formula; space group; case; theory; theoretical E_g^dir [eV]
Ag1 Rb1 S4 Sc2; P-6m2, #187; in the RbKSc2S4 lattice; HSE06; 2.942